[r2SCAN meta-GGA] Li₂Ca₆YMg₂Co₄MnSi₈O₃₂ (space group P1): E_form = -2.84 eV atom⁻¹
[r2SCAN meta-GGA] Ta₈Pt₂C₇ (space group R3̄m): density = 15.41 g/cm^3, decomposition energy (negative if stable) = 60 meV/atom, atomisation energy per atom = 8.20 eV atom⁻¹, Fermi-level density of states = 0.36 per eV per atom
[r²SCAN0] PbPd₇BrF₁₅ (space group R3): E_form = -1.66 eV atom⁻¹
[GGA-PBEsol] B₂Po₂O₇(111) surface (space group C2/m) (remark: perhaps lowered by a distortion): γ_surf = 0.27 J/m2